Q: What does r²SCAN give for Ba2CeThO6 (P21/c)?
A: The 5p orbital population per Ba atom (occupied states) is 5.9, the centroid of the occupied Ba 5p PDOS (E_VBM = 0) is -10.87 eV, the 5d orbital population per Ce atom (occupied states) is 1.5, the centroid of the occupied Ce 5d PDOS (E_VBM = 0) is -2.27 eV, the 4f orbital population per Ce atom (occupied states) is 0.9 and the centroid of the occupied Ce 4f PDOS (E_VBM = 0) is -0.99 eV.

Q: What does r²SCAN give for ullmannite NiSbS?
A: The 3p orbital population per S atom (occupied states) is 4.6 and the occupied S 3p band center relative to the Fermi level is -4.51 eV.

Q: What does r²SCAN+rVV10 give for orthorhombic Ag1 Br4 Cu1 Li2 (Pmn2_1, no. 31)?
A: The 4d orbital population per Ag atom (occupied states) is 9.9, the centroid of the occupied Ag 4d PDOS (E_VBM = 0) is -3.05 eV, the 3d orbital population per Cu atom (occupied states) is 9.9, the centroid of the occupied Cu 3d PDOS (E_VBM = 0) is -0.48 eV, the 4p orbital population per Br atom (occupied states) is 5.6 and the centroid of the occupied Br 4p PDOS (E_VBM = 0) is -3.61 eV.

Q: What does r²SCAN+rVV10 give for rhombohedral Ce1 K4 Te8 Y3 (R-3m, no. 166)?
A: The 5s orbital population per Te atom (occupied states) is 1.7, the centroid of the occupied Te 5s PDOS (E_VBM = 0) is -10.71 eV, the 5p orbital population per Te atom (occupied states) is 4.8 and the centroid of the occupied Te 5p PDOS (E_VBM = 0) is -2.29 eV.